Computed values

LDA gives LaCoSi (P4/nmm, #129) a DOS near E_F (about ±0.2 eV) of 0.628 states/eV per atom, a spin polarization around the Fermi energy of 21.01 % and a largest on-site spin moment of 0.316 Bohr magnetons.
revPBE+D3(BJ) predicts that the Cd2AsCl(11-20) surface (P3m1, #156) (6.6 Å slab) has a calculated minimum direct band gap of 1.106 eV.
PBEsol gives the Mn3Ge(0001) surface (P63/mmc, #194) (8.2 Å slab) a mean nearest-neighbour (NN) spacing of 2.463 Å, a z_max − z_min of the slab's atomic positions of 6.505 Å and a closest atom–atom distance of 2.439 Å.
r2SCAN predicts that the GaAlAsSb(11-20) surface (R3m, #160) (4.2 Å slab) (remark: doubtful: it includes the strain energy of another functional's geometry) has a surface energy per unit area of 0.53 J m-2.